With HSE06 on r2SCAN geometries, we obtain for an In atom (with a share of the trapped electrons; neighbours O at 2.15, 2.17, 2.27 and 2.35 Å; nearest metal Zn at 2.69 Å; 3.96 Å from the defect) at interstitial H (charge -1; as a hydroxyl; nearest metals Ga at 2.3 Å, Ga at 2.4 Å, Ga at 2.7 Å, Zn at 2.7 Å and Zn at 2.7 Å) in InGaZnO4 (amorphous) (remark: such values missed their lab check, which had only other elements; a learned potential made the glass; the structure isn't a minimum in HSE06; it may ionize in a larger cell; metals trap two of the electrons, and in HSE06 such forms are almost never as stable as charge +1; includes a lasting rearrangement of the glass) a C_Q (e²qQ/h) of ¹¹⁵In of -257 MHz and an asymmetry parameter of the nuclear quadrupole interaction of 0.69. With r2SCAN+rVV10, we obtain for Rh_6/SiO2(101) (α-cristobalite, 2.4 OSiMe3 nm⁻², 2.4 OH nm⁻²) (lowest form found, unreacted with the surface) (remark: this method missed its lab check; may include a change of the surface itself; an atom lies within the surface) an E/atom above the bulk metal of 2.53 eV and an energy released per atom on forming the adsorbed cluster from free gas-phase atoms (positive if exothermic) of 3.26 eV.